Calculated properties

PBEsol ΔSCF on r2SCAN+rVV10 geometries predicts that a C atom (in C4H10Al; bonded to 2 H, C and Al; C-C 1.54 Å, C-Al 1.96 Å) of the adsorbed product of the step O-H* + AlEt3 → O-AlEt2* + C2H6 on (101) face of alpha-cristobalite SiO2 carrying 4.9 hydroxyls per square nanometre as single silanols (coverage 0.61 per nm²) (remark: its lab check passed, but had no case like this; the product may have lower forms) has a core-level C 1s binding energy (from the vacuum level of the adsorbate-free surface, calibrated to one measured line) of 288.72 eV.
PBEsol ΔSCF on r2SCAN+rVV10 geometries gives a C atom (in C4H9S; bonded to 2 H, C and S) of reacted BuSH (split into C4H9S (on Zr) and H (on O)) on hydroxylated (-111) face of monoclinic-phase ZrO2 bearing 4.5 bridging OH groups per square nanometer (coverage 0.75 per nm²) (remark: its lab check passed, but had no case like this; other products may be lower) a core-level C 1s binding energy (from the vacuum level of the adsorbate-free surface, calibrated to one measured line) of 289.39 eV.
PBEsol ΔSCF on r2SCAN+rVV10 geometries predicts that a C atom (bonded to 2 H, C and Si) of gaseous (3-aminopropyl)triethoxysilane (APTES) (isolated molecule) has a core-level C 1s binding energy (from the vacuum level, calibrated to one measured line) of 289.57 eV and a core-level C 1s binding-energy shift (relative to C bonded to 4 H in gaseous CH4) of -1.27 eV.
PBEsol ΔSCF on r2SCAN+rVV10 geometries gives a C atom (in C5H5Ru; bonded to H, 2 C and Ru; one of 5 alike) of the adsorbed product of the step RuCp2 → Ru(C5H5)* + C5H5* on clean Ru(0001) (coverage 0.99 per nm²) (remark: its lab check passed, but had no case like this; the product may have lower forms) a core-level C 1s binding energy (from the Fermi level, calibrated to one measured line) of 284.58 eV.
HSE06 ΔSCF on r2SCAN+rVV10 geometries predicts that a C atom (bonded to H and 2 C; one of 4 alike) of intact adsorbed MgCp2 on amorphous Si3N4 with 4.3 NH2 and 4.3 NH per nm² (coverage 0.86 per nm²) (remark: its lab check passed, but had no case like this; one small patch, and a learned potential made the glass; the surface is metastable, as it has a lower form; partly dissociated, with a bond stretched by over 18%) has a core-level C 1s binding energy (from the vacuum level of the adsorbate-free surface, calibrated to one measured line) of 287.25 eV.
r2SCAN ΔSCF on r2SCAN+rVV10 geometries predicts that a C atom (in C5MoO5; bonded to O and Mo, and to Mo of the surface) of reacted Mo(CO)6 (split into C5MoO5 (on Mo and O) and CO (on Mo)) on O-covered Mo(110) (0.50 ML, threefold sites, 2×1) (coverage 0.89 per nm²) (remark: its lab check passed, but had no case like this; other products may be lower) has a core-level C 1s binding energy (from the Fermi level, calibrated to one measured line) of 285.63 eV.
r2SCAN ΔSCF on r2SCAN+rVV10 geometries gives a C atom (bonded to 3 H and C; one of 4 alike) of gaseous neopentane (isolated molecule) a core-level C 1s binding energy (from the vacuum level, calibrated to one measured line) of 290.27 eV, a core-level C 1s binding-energy shift (relative to C bonded to 4 H in gaseous CH4) of -0.57 eV, an initial-state part of the C 1s shift (relative to C bonded to 4 H in gaseous CH4) of 0.11 eV and a final-state (screening) part of the C 1s shift (relative to C bonded to 4 H in gaseous CH4) of -0.68 eV.
HSE06 ΔSCF on r2SCAN+rVV10 geometries predicts that a C atom (bonded to 3 H and Ga; one of 2 alike) of intact adsorbed GaMe3 on amorphous Al2O3 with 7.2 F atoms/nm² (coverage 0.90 per nm²) (remark: its lab check passed, but had no case like this; one small patch, and a learned potential made the glass; the surface is metastable, as it has a lower form; at best metastable, as a reacted form is lower; a bond of the surface opens) has a core-level C 1s binding energy (from the vacuum level of the adsorbate-free surface, calibrated to one measured line) of 289.98 eV.
HSE06 ΔSCF on r2SCAN+rVV10 geometries gives a C atom (in C5H13O2Si; bonded to 3 H and C) of the adsorbed product of the step O-H* + Si(nPr)(OMe)3 → O-Si(nPr)(OMe)2* + MeOH on hydroxylated (-111) surface of monoclinic HfO2 with 2.3 terminal and 2.3 bridging OH groups per nm² (coverage 0.76 per nm²) (remark: its lab check passed, but had no case like this; the product may have lower forms) a core-level C 1s binding energy (from the vacuum level of the adsorbate-free surface, calibrated to one measured line) of 289.95 eV.
HSE06 ΔSCF on r2SCAN+rVV10 geometries gives a C atom (in C3H9Si; bonded to 3 H and Si; one of 3 alike) of the adsorbed product of the step SiMe3(NMe2) → SiMe3* + NMe2* on pristine β-Ga2O3(010) (coverage 0.73 per nm²) (remark: its lab check passed, but had no case like this; the surface is metastable, as it has a lower form; the product may have lower forms) a core-level C 1s binding energy (from the vacuum level of the adsorbate-free surface, calibrated to one measured line) of 289.97 eV.
PBEsol ΔSCF on r2SCAN+rVV10 geometries predicts that a C atom (bonded to H and 2 C; the highest in binding energy of 3 such; one of 2 alike) of gaseous toluene (isolated molecule) has a core-level C 1s binding energy (from the vacuum level, calibrated to one measured line) of 290.23 eV and a core-level C 1s binding-energy shift (relative to C bonded to 4 H in gaseous CH4) of -0.61 eV.
PBEsol ΔSCF on r2SCAN+rVV10 geometries gives a C atom (in C2H6AlCl; bonded to 3 H and Al, and to Ti of the surface; one of 2 alike) of reacted AlMe2Cl (inserted into a surface bond) on bare TiSi2 (001) substrate (C54 phase) (coverage 0.64 per nm²) (remark: its lab check passed, but had no case like this; the thin slab distorts; the surface is metastable, as it has a lower form; other products may be lower) a core-level C 1s binding energy (from the Fermi level, calibrated to one measured line) of 284.07 eV.
PBEsol ΔSCF on r2SCAN+rVV10 geometries gives a C atom (in C3H7O; bonded to 3 H and C; one of 2 alike) of reacted acetone (turned into C3H7O (with H from the slab, on Si)) on dimerized Si(100) (2×1) fully covered by OH/H pairs, one per dimer, with the OH groups in line along one side of the row (coverage 0.85 per nm²) (remark: other products may be lower) a core-level C 1s binding energy (from the vacuum level of the adsorbate-free surface, calibrated to one measured line) of 289.06 eV.
r2SCAN ΔSCF on r2SCAN+rVV10 geometries predicts that a C atom (bonded to 3 H and N; one of 2 alike) of intact adsorbed 1,3-dimethylimidazol-2-ylidene on clean Cu(111) (coverage 1.14 per nm²) (remark: its lab check passed, but had no case like this; the hole is probably overscreened in this small cell) has a core-level C 1s binding energy (from the Fermi level, calibrated to one measured line) of 286.26 eV.
PBEsol ΔSCF on r2SCAN+rVV10 geometries predicts that a C atom (bonded to 3 H, and to Si of the surface) of intact adsorbed CH3 on adsorbate-free (111) surface of CoSi2 with Si/Co/Si as its top three atomic layers (coverage 0.91 per nm²) (remark: its lab check passed, but had no case like this) has a core-level C 1s binding energy (from the Fermi level, calibrated to one measured line) of 283.29 eV.
r2SCAN ΔSCF on r2SCAN+rVV10 geometries gives a C atom (in CH3In; bonded to 3 H and In) of reacted InMe3 (split into CH3In (on Ga and N), CH3 (on N) and CH3 (on Ga)) on bare GaN(10-10) (coverage 1.01 per nm²) (remark: its lab check passed, but had no case like this; other products may be lower) a core-level C 1s binding energy (from the vacuum level of the adsorbate-free surface, calibrated to one measured line) of 288.94 eV.